We ran rev-vdW-DF2 on cyclo[CH(Si)CHCHCHCH] adsorbed on Ni-terminated δ-Ni2Si(100) (axes b < a < c) (remark: this method missed its lab check) and found that its reaction energy to form it from the gases SiH4, CH4 and H2 is 3.50 eV.
We ran r²SCAN+rVV10 on one He atom in amorphous TiO2 network (static geometry at the minimum-energy site of one simulation cell, centre 2.41 Å from the closest atom of the guest-free glass, closest contact He···O = 2.46 Å) (remark: a learned potential made the glass) and found that its q_Bader(He) is -0.02 e, its largest atomic displacement u_max (glass atoms only) is 0.06 Å and its strain energy of the glass network is 0.01 eV.
We ran a collision-limit estimate on PBE0-D3(BJ) on the gas-phase reaction Ti(MeCp)Cl3 → Ti(MeCp)Cl2 + Cl (remark: not checked against measurements) and found that its maximum possible log10 k∞ at 200 °C, k∞ in s⁻¹ is -20.8, its maximum possible log10 k∞ at 300 °C, k∞ in s⁻¹ is -14.2 and its maximum possible log10 k∞ at 400 °C, k∞ in s⁻¹ is -9.5.
We ran DD-RSH-CAM on Sn_P in c-boron phosphide (remark: this method missed its lab check) and found that its acceptor ionization energy (-/0) is 0.54 eV and its (-/0) acceptor level below the conduction band is 1.41 eV.
When an O atom (neighbours Ga at 2.02 Å (which has 5 O), Zn at 2.05 Å (4 O), In at 2.14 Å (6 O), Zn at 2.15 Å (5 O); 2.64 Å from the defect) at interstitial H (charge 0; as H on metal; nearest metals Zn at 1.8 Å, Ga at 2.2 Å, In at 3.2 Å, In at 3.3 Å and Ga at 3.3 Å) in amorphous In-Ga-Zn oxide (In:Ga:Zn = 1:2:1) is calculated with LAK on r²SCAN geometries (remark: a learned potential made the glass; the structure isn't a minimum in HSE06; this form is never the stable one in HSE06), the A_iso(¹⁷O) is -17.2 MHz, the principal ¹⁷O HFCC (smallest in magnitude) is -6.3 MHz, the intermediate-magnitude principal component of the oxygen-17 hyperfine interaction is -6.4 MHz and the ¹⁷O hyperfine principal value (largest in magnitude) is -38.9 MHz.
When an Al atom (in C4H10AlO; bonded to O and C, and to 2 Ru of the surface) of reacted AlMe2(OiPr) (split into C4H10AlO (on Ru) and CH4 (with H from the slab, with no bond to the surface)) on Ru(0001) with 1 ML of H in fcc sites (adsorbed at an areal density of 0.99/nm²) is calculated with r²SCAN ΔSCF on r²SCAN+rVV10 geometries (remark: its lab check passed, but had no case like this; its calibration, in a metal, may not carry over; other products may be lower), the Fermi-referenced Al 2p3/2 XPS binding energy calibrated to a single measured peak is 72.51 eV.
We ran rev-vdW-DF2 on W(110) with adsorbed cyclo-CCHCHCCHCH and found that its adsorbate net charge from Bader charge analysis is -1.57 e, its ΔΦ_ads at an area of 1.14 nm² per adsorbate is -0.47 eV and its highest-frequency harmonic mode of the adsorbate is 3057 cm^-1.
We ran RPBE//rev-vdW-DF2 on the bond scission of adsorbed CH2CHC that gives CHCHC* and H* on nickel (111) (remark: not checked against measurements) and found that its energy change of the surface reaction, each species adsorbed on its own is 0.12 eV.
We ran ωB97M-V//ωB97X-D3(BJ) on the gas-phase dissociative electron attachment e⁻ + MoCl(PMe3) → MoCl⁻ + PMe3 (remark: not checked against measurements; a ground state's spin is unsure) and found that its 0 K thermochemical threshold energy is 0.47 eV.
When an O atom (bonded to 3 In and 1 Zn; 3.65 Å from the defect) at an O vacancy holding two H (charge +2; as one H on metal and a hydroxyl; the missing O was bonded to 2 In, 1 Ga and 1 Zn; nearest metals Ga at 1.8 Å, In at 2.2 Å, Zn at 2.5 Å, In at 2.5 Å and In at 3.6 Å) in amorphous oxide with a metal composition of In:Ga:Zn = 2:3:1 is calculated with HSE06 on r²SCAN geometries (remark: such values missed their lab check; a learned potential made the glass), the nuclear quadrupole coupling constant C_Q of ¹⁷O is -2.38 MHz.
We ran LC-ωPBE-D3(BJ)/SMD//B3LYP-D4 on Ge-H oxidation in Ge(SiH3)F2-H (SiGe model cluster) by CH3COOOH(aq) (3 more waters included explicitly, 1 mol dm⁻³ etchant, oxidation proceeds stepwise) (remark: this method missed its lab check; ωB97M-V's barriers for Ge and SiGe are far above those from measured etch rates) and found that its Gibbs free energy barrier at 25 °C (largest rise from the reactants or any preceding minimum) is 151.8 kJ mol⁻¹ and its log10 of the pseudo-first-order Eyring rate constant per bond in s⁻¹ at 25 °C and 1 mol/L etchant is -13.8.
When the aqueous equilibrium [Zn(H2O)6]²⁺ + P2O7⁴⁻ ⇌ [Zn(P2O7)(H2O)4]²⁻ + 2 H2O (ligand, in any protonation state: pyrophosphate) is calculated with PBE0-D3(BJ)/SMD//B3LYP-D4 with 12 explicit outer waters (remark: the same calculation in ωB97M-V/SMD missed its lab check; the method's mean absolute error on like measurements is 2.2 log units), the log10 of the association constant at 25 °C is 13.2.
When a freestanding 3.98 nm (110) film of tantalum (Ta) (Im-3m) (17-monolayer film, J ∥ [1-1-1], 300 K) is calculated with RPBE on rescaled r²SCAN geometries (remark: not checked against measurements), the ballistic conductance per unit width G/W is 71.0 G₀/nm, the area-specific ballistic conductance G_bal/A is 1.37 ×10¹⁵ S/m², the area-normalized ballistic conductance relative to bulk is 0.811 and the σ/σ_bulk in the constant relaxation time approximation with τ = τ_bulk is 0.683.
We ran LAK on r²SCAN geometries on an O atom (bonded to 1 In and 2 Ga; 3.95 Å from the defect) at interstitial H (charge +1; as a hydroxyl; nearest metals Zn at 2.5 Å, Ga at 2.5 Å, In at 2.6 Å, In at 3.4 Å and In at 3.4 Å) in amorphous form of InGaZnO4 (remark: such values missed their lab check; a learned potential made the glass) and found that its nuclear quadrupole coupling constant C_Q of ¹⁷O is 4.92 MHz.
When a ferroelectric o-phase (Pca21) Hf0.5Zr0.5O2 (001) layer between two grounded Ta (110) contacts (8 cation layers thick, ordered alloy, bcc Ta strained to match the film, abrupt interfaces, single domain, polarization referenced to cubic fluorite) is calculated with TASK on r²SCAN+rVV10 geometries (remark: the same calculation in r2SCAN+rVV10 missed its lab check; includes any change in the interface's bonding), the electron barrier with polarization pointing away from the electrode minus that with it pointing toward the electrode is -0.41 eV.
We ran scalar-relativistic r²SCAN on a pair of neutral W and Ir atoms in vacuum (best candidate found for the electronic ground state) and found that its energy of the next electron configuration found above the lowest at 1.6 Å separation is 0.68 eV and its energy of the next electron configuration found above the lowest at 2 Å separation is 0.81 eV.